First-principles data

Compound, Symmetry, Case, Theory, Result
tetragonal YIrNiP2 (yttrium iridium nickel phosphide), I-4m2, -, OFR2, volume 14.8 Å³/atom
BaPdCuAl, R3m, -, GGA-PBEsol, minimum optical phonon frequency ω_min at the Γ point (imaginary modes negative) 46.97 cm^-1
cubic Ca2C (calcium carbide), Fm-3m, -, PBEsol+SOC, volume 19.9 Å³/atom
orthorhombic ordered Mg0.5Zn0.5S, Pna2_1, biaxially strained by +1% in the (001) plane, r2SCAN+D4, E_strain 1.617 meV per atom; mean in-plane stress σ∥ (positive = tensile) 1.224 GPa
rhombohedral In2C3N6, R-3c, -, r²SCAN, ⟨ε∞⟩ 3.815; directionally averaged long-wavelength refractive index 1.953; birefringence Δn (ne − no) 0.582
orthorhombic Ge8SiC, Imm2, biaxially strained by -2.4% in the (001) plane, r²SCAN, average DOS within approximately ±0.2 eV of the Fermi level 0.052 states/eV per atom; E_strain 12.54 meV per atom; mean in-plane stress σ∥ (positive = tensile) -4.297 GPa
tetragonal BaSr2PbSb2O, I4mm, -, LDA, volume 29.0 Å³/atom
tetragonal Al-Cu-Ir compound Al8Cu3Ir, P422, -, PET-OMAD-S (machine-learned potential), formation enthalpy -0.29 eV per atom